Within HSEsol, the (010) surface plane of CdCsLiO₂ in P1̄ (5.6 Å slab) is found to have an E_vac − E_CBM of 1.75 eV. Within r2SCAN meta-GGA, the (112̄0) surface plane of Mg₄Se₅Zn in R3m (8.3 Å slab) is found to have an E_vac − E_CBM of 3.23 eV. V_S[0] (next to 3 Cd and 1 Mg) in Cd₄Mg₂S₃Se₃ in P3m1 (36-atom cell, μi = μi(pure element)) was studied in DFT (PBEsol), where its ΔEf equals 3.19 eV. The (001) surface plane of IrLa₃Pt in C2/m (9.4 Å slab) was studied in HSE06 hybrid DFT (remark: doubtful: it includes the strain energy of another functional's geometry), where its specific surface energy equals 0.52 J m-2. Within DFT (PBEsol), a neutral Si vacancy in GeSi4C4Sn in I-4 (40-atom cell, from the pure elements) is found to have a ΔEf of 3.56 eV. Within r2SCAN+D3(BJ)-ATM, P_O (4-fold site) in AuO₂Sr in C2/m (1-in-12 replacement) is found to have a total spin magnetic moment of the cell of 1 μ_B and a maximum spin magnetic moment on a single atom of 0.363 μ_B. Ge substituting for Sn in BeSnPAs in I212121 (1 in 8) was studied in DFT (PBEsol), where its substitution energy equals 0.07 eV. The (0001) surface of V3Ru2Fe2 in R-3m (17.7 Å film) was studied in MVS (remark: doubtful), where its density of electronic states g(E) within roughly 0.2 eV on either side of the Fermi level equals 0.819 states/eV per atom, its spin polarisation near the Fermi level equals -3.14 % and its maximum spin magnetic moment on a single atom equals 2.916 μ_B.